We ran ωB97M-V/SMD//B3LYP-D4 on the aqueous cleavage of the Si-O bond of Si(CH2OH)(OH)2-OSiH3 (a cluster model of a low-k film or a silane's monolayer) by HF (3 further explicit waters, etchant at 1 mol/L, associative path) (remark: this method missed its lab check) and found that its E_elec(RC) rel. to isolated reactants is -39.7 kJ mol⁻¹, its TS1 electronic energy relative to the free reactants (Si-F bond forms) is -25.5 kJ mol⁻¹, its electronic energy of the first intermediate (adduct) relative to the separated reactants is -39.5 kJ mol⁻¹, its electronic energy ΔE of the second TS (transfer of 2 H) measured from the separated reactants is -29.0 kJ mol⁻¹, its ΔE_elec of INT2 (adduct) vs. separated reactants is -37.4 kJ mol⁻¹ and its TS3 electronic energy (Si-O bond breaks, vs. free reactants) is -32.7 kJ mol⁻¹.
When gaseous TiCl3(dmp) (name: trichloro(3-dimethylaminopropyl)titanium) is calculated with binary-encounter-Bethe (BEB) theory on Hartree-Fock orbitals with an ωB97M-V threshold (remark: not checked against measurements), the 10 eV total electron ionisation (EI) cross-section is 0.0725 Å², the 12 eV total electron ionisation (EI) cross-section is 0.437 Å², the 15 eV total electron ionisation (EI) cross-section is 2.84 Å², the 20 eV total electron ionisation (EI) cross-section is 8.77 Å², the 30 eV total electron ionisation (EI) cross-section is 17.5 Å² and the 50 eV total electron ionisation (EI) cross-section is 24.9 Å².
We ran harmonic transition-state theory on RPBE//rev-vdW-DF2 on the reaction CoCp(CO)2* → Co(CO)2* + (Cp)* on Co/Si-terminated CoSi(100) precovered with 6.4 Cl per nm² (lateral cell area: 1.56 nm²) (remark: the surface itself rearranges; the layer rearranges into a higher form than its reference, and a lower one may exist; any barrier to entering the layer is left out; DFT didn't follow the whole path; may be too fast, as any rise to the separated fragments isn't counted) and found that its common logarithm of the reaction probability per surface collision from the gas phase at 300 °C, layer blocking not included is -29.5.
We ran ωB97M-V//ωB97X-D3(BJ) on the gas-phase oxidative addition Pt(PF3)3 + CH3CH2I → Pt(C2H5)I(PF3)3 (remark: this method missed its lab check on activation energies; backside and radical paths weren't searched) and found that its activation enthalpy at 298 K relative to the separated reactants on the singlet surface is 105.9 kJ mol⁻¹.
We ran r²SCAN with half a core hole on an O atom (neighbours Ga at 1.91 Å (which has 5 O), In at 2.04 Å (5 O), In at 2.13 Å (6 O)) in In-Ga-O in the amorphous phase (In:Ga at. ratio 1:1) (undefected host, quenched structure no. 6, broadening width 1 eV, energies corrected to reproduce the experimental peak in ZnO) (remark: such values missed their lab check; a learned potential made the glass) and found that its O K-edge XANES onset energy at σ = 0.25 Mb is 531.34 eV, its intensity-weighted mean energy of the O K-edge absorption (528–548 eV) is 538.78 eV, its O K-edge XAS peak position (1st of 2 peaks) is 533.1 eV and its O K-edge NEXAFS peak energy (2nd peak out of 2) is 539.6 eV.
We ran r²SCAN on an O atom (bonded to 2 In and 1 Ga; 3.16 Å from the defect) at interstitial H (charge -1; as H on metal; nearest metals Ga at 1.6 Å, In at 2.4 Å, In at 3.1 Å, In at 3.3 Å and Ga at 3.6 Å) in In-Ga-O in the amorphous phase (In:Ga at. ratio 3:1) (remark: not checked against measurements; a learned potential made the glass; usually not the lowest form at this charge; includes a lasting rearrangement of the glass; without the cell's charged background, about 0.2 eV higher per unit of positive charge; with the core hole its sign may differ) and found that its initial-state O 1s core-level binding energy shift relative to the O average in the defect-free film is 0.47 eV and its defect-induced initial-state shift in the O 1s binding energy of the same atom is 0.18 eV.
We ran r²SCAN on Al at the Au Σ11 (113) symmetric tilt GB with [11̄0] tilt axis (fcc) (0.71 nm² per solute atom) (remark: only its sign was checked against measurements; a lower, rearranged form isn't counted) and found that its Rice-Wang change in work of separation per solute atom, solute at its most stable site on either fracture surface (negative if embrittling) is -0.14 eV and its W_sep(segregated) − W_sep(clean), solute at the lowest-energy site on either fracture surface is -0.03 J/m^2.
When a single F-for-O substitution in an amorphous oxide with cation composition In:Ga:Zn = 2:1:2 (original O-site coordination: 1 Zn + 2 In at 1.98, 2.08 and 2.09 Å, respectively) is calculated with r²SCAN (remark: a learned potential made the glass; not checked against measurements; one site in one model), the Fermi level, counted upwards from the conduction band minimum, at which the ion takes two electrons and parts into a neutral O vacancy and a distant ion (charge +1) is 0.81 eV.
We ran PBEsol on HSE06 geometries on an aluminum–nitrogen defect pair (Al_Hf–N_O) in ferroelectric orthorhombic HfO₂ (charge +3, spin 1/2, on the O site with 3 Hf at a mean 2.10 Å, about C1 symmetry, nucleus: Hf with 7 O at 2.08 to 2.28 Å, 3.01 Å from the atom with the most spin) (remark: the electron may be partly the host's own; the isotropic part lacks core polarization) and found that its ¹⁷⁷Hf isotropic hyperfine parameter a_iso is 7.70 MHz and its dipolar ¹⁷⁷Hf hyperfine coupling constant T (A∥ = a_iso + 2T) is 1.12 MHz.
When a Zn atom (bonded to 3 O; 3.47 Å from the defect) at interstitial H (charge -1; as H on metal; nearest metals Zn at 1.7 Å, Zn at 1.8 Å, Zn at 2.8 Å, Zn at 3.3 Å and Zn at 3.4 Å) in amorphous Ga-Zn oxide (Ga:Zn = 1:5) is calculated with LAK on r²SCAN geometries (remark: such values missed their lab check; a learned potential made the glass; usually not the lowest form at this charge), the QCC C_Q for Zn-67 is 49.2 MHz.
When perovskite-type SrTiO₃ in which barium replaces 1 of the strontium atoms and zirconium replaces 1 of the titanium atoms in 8 formula units (one quasi-random cell, stress-free, space group R3, pseudocubic axes a ≤ b ≤ c, single domain at 0 K and fixed strain) is calculated with DFT-LDA (remark: the same calculation in r2SCAN+rVV10 missed its lab check; seems to include a switch that may be irreversible; the cell is polar, so this may be a frozen ferroelectric's response; omits the quantum motion that keeps real SrTiO3 non-polar), the dielectric constant along c between fields of ±1 MV/cm is 210, the P(1 MV/cm) − P(0) along c in the stiffer sense is 6.62 μC/cm2, the stored energy per unit volume at 1 MV/cm applied along c in the stiffer sense is 2.99 J/cm³, the change in c-axis polarization on applying 1 MV/cm along c with the softer polarity is 30.38 μC/cm2 and the c-axis energy storage density (ESD) at 1 MV/cm for the softer polarity is 9.77 J/cm³.
When an ordered monolayer of the thiol C11H24OS (R-SH → RS* + ½ H2, R = 11-hydroxyundecyl) on adsorbate-free Pt(111) surface (coverage 3.75 molecules nm⁻², 1 per surface cell) is calculated with BEEF-vdW on rev-vdW-DF2 geometries (remark: not checked against measurements), the SAM formation energy per molecule vs the unfunctionalized surface and gas-phase precursor (negative if exothermic) is -1.93 eV and the work function Φ of the uncoated substrate is 5.91 eV.